Computed values

Q: What does harmonic transition-state theory on optB88-vdW//rev-vdW-DF2 give for the reaction TiCl4* + Si* → TiCl3* + SiCl* on Si-terminated TiSi(210) (axes b < c < a) (remark: the same calculation in rev-vdW-DF2 missed its lab check on barriers)?
A: The log10(k_rev/s⁻¹) at 300 °C, per site at unit coverages is 5.4.

Q: What does harmonic transition-state theory on RPBE//rev-vdW-DF2 give for the transfer of N(CH3)2 from adsorbed Al(N(CH3)2)Br to the Al-terminated Al3Ta(110) surface leaving adsorbed AlBr (remark: the surface itself rearranges)?
A: The log10(k_rev/s⁻¹) at 300 °C, per site at unit coverages is 9.3.

Task: estimate the harmonic transition-state theory on r2SCAN+rVV10//rev-vdW-DF2 result for the step NH3* + I* → NH2* + HI* on Al3Ti(110) with Al termination (remark: the same calculation in rev-vdW-DF2 missed its lab check on barriers).
Answer: log10(k_rev/s⁻¹) at 300 °C, per site at unit coverages 8.9

Task: estimate the harmonic transition-state theory on optB88-vdW//rev-vdW-DF2 result for the elementary step Si2H6* + Cl* → SiH3SiH2* + HCl* on Cu(111) (remark: the same calculation in rev-vdW-DF2 missed its lab check on barriers).
Answer: log10(k_rev/s⁻¹) at 300 °C, per site at unit coverages 10.5

Q: What does harmonic transition-state theory on optB88-vdW//rev-vdW-DF2 give for the reaction Al(acac)Cl* → AlCl* + acac* on Al/Co-terminated CoAl(110) (acac: acetylacetonate) (remark: the same calculation in rev-vdW-DF2 missed its lab check on barriers; DFT didn't follow the whole path)?
A: The log10(k_rev/s⁻¹) at 300 °C, per site at unit coverages is 11.0.

Q: What does harmonic transition-state theory on optB88-vdW//rev-vdW-DF2 give for the conversion of MoO(NH)Cl3* and H* to MoO(NH)Cl2* and HCl* on the mixed Mo–N termination of β-Mo2N(001) (remark: the same calculation in rev-vdW-DF2 missed its lab check on barriers; a lower minimum than the products' lies just after the saddle; a much lower path may exist; only an estimate, as no saddle converged)?
A: The log10(k_rev/s⁻¹) at 300 °C, per site at unit coverages is 5.7.

Q: What does harmonic transition-state theory on RPBE//rev-vdW-DF2 give for CH3CH2CH2CH3(a) → CH3CH2CH2CH2(a) + H(a) on RhAl(110)-Al/Rh?
A: The log10(k_rev/s⁻¹) at 300 °C, per site at unit coverages is 8.7 and the log10 γ at 300 °C, γ = reaction probability per gas-surface collision is -14.0.

Task: estimate the harmonic transition-state theory on optB88-vdW//rev-vdW-DF2 result for the reaction NiCl* → Ni* + Cl* on Al/Ni-terminated NiAl(110) precovered with 7.5 AlCl per nm² (simulation cell of 0.94 nm² in the surface plane) (remark: the same calculation in rev-vdW-DF2 missed its lab check on clean surfaces' barriers; the layer rearranges into a higher form than its reference, and a lower one may exist; an adsorbed state may be short-lived; the barrier may be far too high, as the top wasn't joined to the reactant; no saddle, as the path falls straight to the products).
Answer: log10(k_rev/s⁻¹) at 300 °C, per site at unit coverages 1.3